WC run on Ti2CO in No. 123 (remark: doubtful: it includes the strain energy of another functional's geometry) finished: energy of mixing from TiC and TiO in the Fm-3m structure = -124.3 meV/atom
WC run on Ti4C3O in Pm-3m (remark: doubtful: it includes the strain energy of another functional's geometry) finished: energy of mixing from TiC and TiO in the Fm-3m structure = -106.6 meV/atom
r2SCAN meta-GGA run on Ti4CO3 in Pm-3m (remark: doubtful: the cell and its end members may not have kept one structure) finished: energy of mixing from TiC and TiO in the Fm-3m structure = -90.42 meV/atom